Computed values

## (100) Y₂Cu₂Ga surface (#71), 8.2 Å thick film
DFT-PBEsol results
work function Φ: 3.62 eV

## (311) CrIr₃ surface (#221), 5.7 Å thick film
DFT (r2SCAN) results
work function Φ: 4.71 eV

## (100) Ru₃Rh surface (#44), 8.1 Å thick film
hybrid DFT (HSE06) results
work function Φ: 4.38 eV

## (11-20) CoCuSn₂ surface (#187), 4.0 Å thick film
hybrid DFT (HSE06) results
remark: doubtful
work function Φ: 4.33 eV

## (110) Cs₂TlMnCl₆ surface (#225), 11.2 Å thick film
DFT-PBEsol results
work function Φ: 5.07 eV

## SrPd₂Si₂, (100) slab, approx. thickness 8 Å, Pt instead of the outermost Pd
vdW-DF-cx results
work function Φ: 3.58 eV

## (001) La₃InSn₃ surface (#12), 14.7 Å thick film
DFT (r2SCAN) results
work function Φ: 2.97 eV

## (010) NbRu₂NiAl₂ surface (#38), 6.3 Å thick film
DFT (LDA) results
work function Φ: 4.82 eV

## (11-20) Mg₄RhAu₂Ag surface (#166), 11.3 Å thick film
r2SCAN+SOC results
work function Φ: 4.17 eV

## AsP (#166), ultrathin sheet, 3 monolayers
HSEsol results
remark: doubtful: this k-mesh is coarse for a metal
work function Φ: 3.85 eV

## Ba3Sr (Cmcm), (001) surface, 10.3 Å film
hybrid DFT (HSE06) results
work function Φ: 2.40 eV

## (100) SrCa₄Ag₂ surface (#11), 7.7 Å thick film
DFT (LDA) results
work function Φ: 3.17 eV

## (010) Ti₂NiAs surface (#11), 5.4 Å thick film
SG4 results
work function Φ: 3.69 eV

## (010) V₅Cu surface (#65), 6.0 Å thick film
r2SCAN+rVV10 results
work function Φ: 4.95 eV

## (110) WPtNi surface (#107), 7.7 Å thick film
vdW-DF-C09 results
work function Φ: 4.67 eV

## (101) palladium monoselenide surface (#131), 12.7 Å thick film
DFT (LDA) results
work function Φ: 5.52 eV

## CaScTiPt2 (I-4m2), (100) surface, 6.6 Å film
r2SCAN+SOC results
work function Φ: 3.61 eV

## (100) LaScRhSi₂ surface (#119), 8.3 Å thick film
TASK results
work function Φ: 3.00 eV

## (0001) Fe₃As surface (#194), 10.5 Å thick film
BEEF-vdW results
work function Φ: 4.57 eV

## (11-20) BaIrNiZn surface (#160), 4.3 Å thick film
hybrid DFT (HSE06) results
work function Φ: 3.38 eV

## (100) LaAg₂Si₂ surface (#139), 8.5 Å thick film
HSEsol results
work function Φ: 3.87 eV

## ZrCo6Si6 (P6/mmm), (10-11) surface, 3.7 Å film
DFT-PBEsol results
work function Φ: 4.95 eV

## (11-20) Pd₃Au₂In₂Sn surface (#160), 8.8 Å thick film
GAM results
work function Φ: 4.22 eV

## (100) V₂Pd surface (#129), 7.4 Å thick film
DFT (r2SCAN) results
remark: doubtful
work function Φ: 3.96 eV